Formula & Space group & System & Theory & Remark & Total spin moment m$_{s}$ of the cell [μ_B] & max. atomic spin moment m$_{s}$ [μ_B] \\
\hline
La$_{2}$H$_{2}$Cl$_{3}$I & P3m1 & neutral F interstitial defect, 32-atom cell & r²SCAN+D3(BJ) & doubtful & 1 & 0.272 \\